Task: estimate the vdW-DF-cx result for tetragonal La₂Sc₄In₃Ga₃ (I4/mmm) (remark: doubtful: it includes the strain energy of another functional's geometry).
Answer: enthalpy of mixing ΔH_mix from the P4/mmm end members LaSc₂In₃ and LaSc₂Ga₃ 28.58 meV/atom